Computed values

When a C atom (bonded to 3 H and Si; one of 3 alike) of intact adsorbed SiMe3(OMe) on pristine NiAl (110) facet (1.08 nm⁻² coverage) is calculated with RPBE ΔSCF on r²SCAN+rVV10 geometries (remark: not checked against measurements; the hole is probably overscreened in this small cell), the core-level C 1s binding-energy shift (relative to C bonded to 3 H and Si in gaseous SiMe3(OMe), after adding the adsorbate-free surface's work function) is -0.39 eV.

When N-site Se in gallium(III) nitride (net charge +1 e) is calculated with HSE06 hybrid DFT, the distance between Se and its 3 nearest Ga neighbours is 2.29 Å, the Se–Ga stretching force constant for the 3 nearest Ga neighbors is 10.1 eV/Å², the d(Se–Ga) for the 4th nearest Ga atom is 2.33 Å and the Se–Ga stretching force constant for the 4th nearest Ga atom is 8.4 eV/Å².

When H at an interstitial site in amorphous In-Ga-Zn oxide (In:Ga:Zn = 5:1:3 at. ratio) (two H–In bonds (1.96 Å, 1.96 Å), first O neighbour of H at 2.57 Å, defect in the -1 charge state) is calculated with r2SCAN meta-GGA (remark: a learned potential made the glass; this method's wavenumbers just missed their lab check), the top harmonic frequency among the H vibrations is 1376 1/cm and the net charge on H by Bader partitioning is -0.49 e.

When the gas-phase dissociative electron attachment e⁻ + SnMe2Cl2 → SnMe2Cl + Cl⁻ is calculated with r²SCAN-D4//ωB97X-D3(BJ) (remark: not checked against measurements), the reaction threshold energy from thermochemistry at 0 K is 0.42 eV.

When InPt₂Y (#194) is calculated with r2SCAN meta-GGA, the unit-cell parameter a is 4.548 Å and the c is 9.019 Å.

When polar orthorhombic (Pca21) HfO2 with Gd on 12.5% of the cation sites and Nb on 12.5% of the cation sites (stress-free, one quasi-random Hf24Gd4Nb4O64 cell) is calculated with DFT-LDA (remark: not checked against measurements), the B_VRH is 217 GPa and the Hill average of the shear modulus, μH is 108 GPa.

We ran HISS on N on O's site in amorphous In-Zn oxide (In:Zn = 1:2) (at an O site originally bonded to Zn at 1.96 Å, Zn at 2.03 Å, In at 2.06 Å, In at 2.46 Å, Fermi level at the conduction band minimum, against ½N2 and ½O2) (remark: a learned potential made the glass; not checked against measurements, and a related check on crystals missed; a single hole may be bound too weakly; one site in one model) and found that its E^f (q = 0) is 4.66 eV.

When B82-AlZr₂ (#194) (geometry optimized at the r²SCAN level) is calculated with GGA-PBEsol, the areal ballistic conductance for transport normal to the (0001) plane is 0.702 ×10¹⁵ S/m², the areal ballistic conductance for transport normal to the (101̄0) plane is 0.532 ×10¹⁵ S/m², the areal ballistic conductance for transport normal to the (112̄0) plane is 0.540 ×10¹⁵ S/m² and the areal ballistic conductance for transport normal to the (101̄1) plane is 0.612 ×10¹⁵ S/m².

We ran r2SCAN meta-GGA on an O atom (bonded to 1 Ga and 2 Zn; 3.71 Å from the defect) at interstitial H (charge -1; as a hydroxyl; nearest metals Ga at 2.3 Å, Zn at 2.3 Å, Zn at 2.4 Å, Zn at 2.6 Å and Zn at 2.7 Å) in amorphous oxide of Ga and Zn in the atomic ratio 1:2 (remark: such values missed their lab check; a learned potential made the glass; metals trap two of the electrons, and in HSE06 such forms are almost never as stable as charge +1; includes a lasting rearrangement of the glass) and found that its C_Q (e²qQ/h) of ¹⁷O is 3.10 MHz and its asymmetry parameter η of the electric field gradient tensor is 0.84.

We ran TASK on r²SCAN+rVV10 geometries on a shorted SrRuO₃(001)/BaTiO₃(001)/SrRuO₃(001) MFM stack (tetragonal P4mm ferroelectric, RuO₂ electrode termination) (17 cation planes thick, ending in BaO, cubic perovskite SrRuO3 strained to fit the film, abrupt single-domain model, with Ca in place of all the outermost cations at its top interface) (remark: not checked against measurements; sensitive to spin; a band edge is near the Fermi level in r2SCAN+rVV10, so carriers may spill into the film) and found that its polarisation-induced change in mean electron barrier Δφn (both interfaces, up state minus down state) is 0.05 eV.

We ran GGA-PBEsol on tetragonal (P42/nmc) ZrO2 with Gd on 12.5% of the cation sites and compensating vacancies on 3.12% of the O sites (clamped to the polar phase's (001) plane at -2% biaxial strain, in its own lowest orientation, one quasi-random Zr28Gd4O62 cell) (remark: not checked against measurements) and found that its shortest cell edge in the pseudocubic setting is 4.997 Å, its middle pseudocubic lattice parameter is 5.173 Å and its largest pseudocubic lattice parameter is 5.177 Å.

We ran r²SCAN on HSE06 geometries on the Al vacancy complexed with H at an interstitial site in α-aluminum oxide (#167) (charge state -1, total spin 1/2, approximate point group C1) and found that its total spin population on the Al atoms is -0.01 electrons, its total spin population on the H atoms is 0.00 electrons and its total spin population on the O atoms is 1.01 electrons.

When the reaction Si-CH3 + HF → Si-F + CH4 of one molecule with one Si-CH3 bond in organosilicate glass (SiCOH) with CH3/Si = 1/3 (Si₃₀C₁₀O₅₅H₃₀ model) (at one 1.83 Å bond picked for a low product, with the attacked Si bonded to 3 O and 1 C, and the leaving C to 3 H and 1 Si at angles of 110°, 111° and 112° to the bond, with the molecule beside it, before it reacts) is calculated with r²SCAN+rVV10 (remark: the glass is a bond-switching model), the net atomic charge on the attacked Si (Bader) is 3.15 e, the leaving C Bader charge is -0.77 e, the partial charge (Bader) on the molecule's F is -0.80 e and the q_Bader(transferred H) is 0.75 e.

We ran transition-state theory on r²SCAN+rVV10 on the reaction N-H* + TiCl4 → N-TiCl3* + HCl at a full inhibitor layer of acetic acid (bound by AcOH + NH2* → C2H3O2* + NH3; 4.3 per nm²) on a-Si₃N₄ slab terminated by NH₂ (4.3 nm⁻²) and NH (4.3 nm⁻²) (1.16 nm² surface unit cell, gas-phase pressure of 10 Pa) (remark: not checked against measurements; its edge-sharing tetrahedra may be unusually reactive; one patch of a glass that a learned potential made; the slab has a lower form; with estimated vibrations) and found that its activation energy for reaction out of the adsorbed state from the Arrhenius equation at 250 °C is 1.32 eV, its log10 of the pre-exponential factor for the reaction from the adsorbed state in s⁻¹ at 250 °C is 13.1, its log k (base 10, k in s⁻¹) for the surface reaction from the adsorbed state at 250 °C is 0.3, its log10(k_−1/s⁻¹) for the reverse step at 250 °C is 9.0 and its log10 of the reaction probability at 250 °C is -6.6.

When AlH₃_ads on molybdenum (110) is calculated with rev-vdW-DF2 (remark: this method missed its lab check on binding energies; some starts fell apart, so it may be short-lived), the free energy of adsorption with harmonic vibrational contributions at 200 °C and 10 Pa is -1.99 eV, the free energy of adsorption with harmonic vibrational contributions at 300 °C and 10 Pa is -1.76 eV and the free energy of adsorption with harmonic vibrational contributions at 400 °C and 10 Pa is -1.52 eV.

When the first transition state in the aqueous oxidation of the Si-Si bond of SiF3-SiH3 (a cluster model of silicon) by peracetic acid (3 further explicit waters, etchant at 1 mol/L, multistep oxidation; at this point: Si-O forms and H transfer) is calculated with B3LYP-D4/C-PCM, the length of the Si–Si bond to the leaving group is 2.340 Å, the imag. freq. (abs. value) is 183 1/cm, the d(Si–O) of the forming bond is 2.110 Å and the angle θ between the incipient bond and the bond to the leaving group (LG) is 88 degrees.